DFT results

DFT (r2SCAN) predicts that MgCoGa [P4122] has a rigidity modulus of 66 GPa and a Young's modulus of elasticity of 163 GPa.
DFT (r2SCAN) gives Ir2Ni3 [R-3m] a ρ_calc of 14.98 g cm⁻³, an E_compound − E_competing phases of 58 meV per atom, a cohesive energy of 5.60 eV atom⁻¹ and a density of states at the Fermi level of 1.04 per eV per atom.
DFT (r2SCAN) gives the (103) surface of Cu2Au5 [I4/mmm] a surface energy γ of 1.1 J/m^2.
AFQMC on cohesion (with the RPA's size correction) predicts that HgAl2Sb2O7 [R32] has an AFQMC atomization energy per atom of 4.65 eV atom⁻¹ and a relative correlation contribution to the cohesive energy of 42.2 %.